{"formula": "NbPtGa₂", "sg": "P4/mmm, #123", "xc": "r2SCAN meta-GGA", "computed band gap including spin-orbit coupling [eV]": 0.00}
{"formula": "MgZr₃", "sg": "P4/mmm, #123", "xc": "r2SCAN meta-GGA", "σ_abs/V for a small spherical nanoparticle in water at λ = 400–700 nm [μm²/μm³]": 15, "σ_abs/V for a small spherical nanoparticle in water at λ = 700–1350 nm [μm²/μm³]": 4.1}
{"formula": "Y₄Sn₂Ge", "sg": "C2/m, #12", "xc": "r2SCAN meta-GGA", "density of electronic states at ε_F [per eV per atom]": 0.48}
{"formula": "potassium iodoplatinate", "sg": "P4/mnc, #128", "xc": "r2SCAN+rVV10", "average partial charge on potassium by Bader partitioning [e]": 0.85, "average partial charge on platinum by Bader partitioning [e]": 0.13, "average partial charge on iodine by Bader partitioning [e]": -0.31}
{"formula": "ScCuAgGa", "sg": "F4̄3m, #216", "xc": "r2SCAN meta-GGA", "3d-projected local density of states at the Fermi level per eV per scandium atom": 0.73, "3d-projected local density of states at the Fermi level per eV per copper atom": 0.089, "4d-projected local density of states at the Fermi level per eV per silver atom": 0.054, "4s-projected local density of states at the Fermi level per eV per gallium atom": 0.021, "4p-projected local density of states at the Fermi level per eV per gallium atom": 0.28}
{"formula": "Yb₂Pd₃Ge₅", "sg": "Ibam, #72", "xc": "r2SCAN meta-GGA", "average partial charge on ytterbium by Bader partitioning [e]": 1.48, "average partial charge on palladium by Bader partitioning [e]": -0.75, "average partial charge on germanium by Bader partitioning [e]": -0.14}
{"formula": "Ba₃CoRu₂O₉", "sg": "P3̄m1, #164", "xc": "r2SCAN+U", "conduction-band effective mass [mₑ]": 12.00}
{"formula": "BaCd₃Br₈", "sg": "R3̄m, #166", "xc": "r2SCAN+rVV10", "V/N [Å³ per atom]": 31.9}